First-principles data

Within r2SCAN+rVV10, bis(ethylcyclopentadienyl)ruthenium adsorbed on a full inhibitor layer of 2,2,6,6-tetramethyl-3,5-heptanedione (enol) (bound by Hthd → C11H19O2* + ½ H2; 1.3 per nm²), less one molecule per cell, on bare Cu(111) (1.48 nm² cell) (remark: the inhibitors move aside, over an unknown barrier) is found to have a closest C···Cu contact, C of the molecule to Cu of the surface of 2.82 Å, a vertical position of the precursor's Ru atom relative to the topmost non-hydrogen atom of the unperturbed layer, positive above of -0.5 Å and a Bader charge of the adsorbate of -0.03 e.